bixbyite yttrium oxide, complex formed by F substituting for O and a vacancy on the O sublattice, charge 0, spin 1/2, about C1 symmetry, nucleus: Y with 5 O at 2.21 to 2.36 Å, 3.88 Å from the atom with the most spin | HSE06 hybrid DFT (remark: hardly checked against measurements for such a metal; the orbital term is left out, and may be large; the isotropic part lacks core polarization) | ⁸⁹Y isotropic hyperfine coupling constant 12.0 MHz | anisotropic ⁸⁹Y hyperfine parameter b (A∥ = a + 2b) -2.92 MHz
hafnium oxide (HfO₂) (Pca2₁), complex formed by C substituting for O and Y substituting for Hf, charge 0, spin 1/2, on the O site with 4 Hf at a mean 2.18 Å, about C1 symmetry, nucleus: Y with 7 O at 2.16 to 3.00 Å and 1 C at 2.59 Å, part of the defect, 2.59 Å from the atom with the most spin | PBEsol on HSE06 geometries (remark: the electron may be partly the host's own; the isotropic part lacks core polarization) | ⁸⁹Y isotropic hyperfine coupling constant -8.39 MHz | anisotropic ⁸⁹Y hyperfine parameter b (A∥ = a + 2b) -2.81 MHz